{"compound": "Zn4CdSSe4", "space_group": "Imm2, No. 44", "method": "PET-OMAD-S (machine-learned potential)", "volume [Å³ per atom]": 22.8}
{"compound": "Al4InPAs4", "space_group": "R3m, No. 160", "system": "+1% (0001) biaxial strain", "method": "r2SCAN", "energy relative to the unstrained cell [meV/atom]": 2.351, "mean in-plane stress, positive in tension [GPa]": 1.597}
{"compound": "AgLaMg4", "space_group": "P4/mmm, No. 123", "method": "r2SCAN-L", "volume [Å³ per atom]": 23.2}
{"compound": "Ni5Co", "space_group": "P4/mmm, No. 123", "method": "HSEsol", "density of states within about 0.2 eV of the Fermi level [states/eV per atom]": 0.403, "spin polarisation near the Fermi level [%]": -53.94, "largest spin moment on one atom [μB]": 2.163}
{"compound": "VTa5", "space_group": "Cmmm, No. 65", "method": "BLYP", "density of states within about 0.2 eV of the Fermi level [states/eV per atom]": 1.477}
{"compound": "PtPdMg2Sr2Si4", "space_group": "C222, No. 21", "system": "+1.5% (100) biaxial strain", "method": "LDA", "volume [Å³ per atom]": 19.1}
{"compound": "Al4CuW", "space_group": "I4/mmm, No. 139", "method": "r2SCAN", "volume [Å³ per atom]": 17.6}
{"compound": "Zn4Co2Mn", "space_group": "R-3m, No. 166", "method": "MACE-MPA-0 (machine-learned potential)", "elastic constant C44 [GPa]": 42.97, "Poisson's ratio (Hill average)": 0.317, "longitudinal speed of sound in a polycrystal [km/s]": 4.693, "transverse speed of sound in a polycrystal [km/s]": 2.431, "elastic Debye temperature [K]": 345.8}